1T-hafnium(IV) sulfide [P-3m1], point defect Pb_Hf | DD-RSH-CAM (remark: spin-orbit coupling matters here, and is left out; a lower state may be missing; a charge may not be stable) | transition level above valence band (0/-1): 1.04 eV | transition level below conduction band (0/-1): 1.03 eV
alpha-quartz silicon(IV) oxide [P3221], H_i-Mg_Si, most stable geometry for each charge state | HSE06 (remark: not checked against measurements) | transition level above valence band (0/-1): 1.99 eV | pressure coefficient of the transition level's height above the valence band (0/-1): -62 meV/GPa | pressure coefficient of the transition level's depth below the conduction band (0/-1): 167 meV/GPa
an adatom of Ni on free-standing monolayer GeS (puckered) | rev-vdW-DF2 (remark: an unsure charge correction; such values missed their lab check) | transition level above valence band (-1/-2): 1.62 eV | transition level below conduction band (-1/-2): 0.03 eV | transition level relative to the vacuum level (-1/-2): -3.53 eV
silicon carbodiimide nitride (Si2CN4) [Aea2], point defect Au_C | HSE06 (remark: spin-orbit coupling matters here, and is left out; less sure for a partly filled d or f shell; the host's gap may be too narrow) | transition level above valence band (0/-1): 2.02 eV | transition level below conduction band (0/-1): 3.76 eV | transition level above valence band (-1/-2): 3.24 eV | transition level below conduction band (-1/-2): 2.54 eV | transition level above valence band (-2/-3): 3.64 eV | transition level below conduction band (-2/-3): 2.14 eV
rutile titanium(IV) oxide, point defect Ge_Ti | DD-RSH-CAM | transition level above valence band (+2/0): 0.90 eV | transition level below conduction band (+2/0): 3.22 eV
an extra Ni atom in amorphous Nb2O5, mean over cells' lowest sites | DD-PBE0 on r2SCAN geometries (remark: not checked against measurements; a learned potential made the glass; charge or spin leaves the guest in some cells; an electronic state is unsure) | transition level above valence band (+1/0): 4.00 eV
4H-SiC [P63mc], As on Si's site next to interstitial N, in its lowest form at each charge | r2SCAN (remark: the pair may not be bound; one charge would lose its carrier to a band; not checked against measurements) | transition level above valence band (+2/+1): -0.18 eV | pressure coefficient of the transition level's height above the valence band (+2/+1): 2 meV/GPa | pressure coefficient of the transition level's depth below the conduction band (+2/+1): 0 meV/GPa
an adatom of Ag on free-standing monolayer InSe | r2SCAN+rVV10 + SOC (remark: such values missed their lab check) | transition level above valence band (+1/0): 1.51 eV | transition level below conduction band (+1/0): 0.54 eV | transition level relative to the vacuum level (+1/0): -4.73 eV | transition level above valence band (0/-1): 2.11 eV | transition level below conduction band (0/-1): -0.06 eV | transition level relative to the vacuum level (0/-1): -4.13 eV
WO3 [P21/c], Zn on W's site | HSE06 (remark: a charge may not be stable; the host's gap is unsure; set by a bond between the host's own atoms, which hardly bind the guest) | transition level above valence band (+2/+1): 0.01 eV | transition level below conduction band (+2/+1): 3.16 eV
zinc-blende aluminum monophosphide, point defect Pt_Al | G₀W₀@r2SCAN + r2SCAN relaxation energies (remark: spin-orbit coupling matters here, and is left out; less sure for a partly filled d or f shell; not converged with the cell's size; not checked against measurements) | transition level above valence band (+1/0): 0.88 eV
Zn2SnO4 [P4122], interstitial Au | DD-RSH-CAM (remark: a lower state may be missing; the guest may have taken a host atom's site; spin-orbit coupling matters here, and is left out; less sure for a partly filled d or f shell; an unsure finite-size correction; the carriers may be the host's own; a charge may not be stable; the host's gap may be too wide; this method missed its lab check) | transition level above valence band (+5/+4): 1.09 eV | transition level below conduction band (+5/+4): 3.69 eV
orthorhombic Sb2Se3 [Pnma], interstitial C | HSE06 (remark: a lower state may be missing; this method missed its lab check) | transition level above valence band (+4/+2): 0.33 eV | transition level below conduction band (+4/+2): 1.11 eV | transition level above valence band (+2/-2): 0.70 eV | transition level below conduction band (+2/-2): 0.74 eV